[GGA-PBEsol] V3CrMn intermetallic (Cmcm): lowest optical phonon at the zone centre (negative if imaginary) = 130.6 cm⁻¹
[PET-MAD-S 1.6 (machine-learned potential)] Ti4RhPd (P4/mmm): lowest optical phonon at the zone centre (negative if imaginary) = 103.3 cm⁻¹